At the r²SCAN+rVV10 level, a single Mo adatom on the Au(100) surface (remark: functionals disagree on its spin) shows a shortest interatomic distance to Au at the top of the lowest hopping barrier of 2.64 angstrom, an adatom height at the transition state of the easiest hop, relative to the clean surface's outermost atom of 2.02 angstrom, a Bader charge at the transition state of the lowest-barrier hop of 0.66 e and a size of the adatom's Hirshfeld spin moment at the activated state of the easiest hop of 4.33 μB.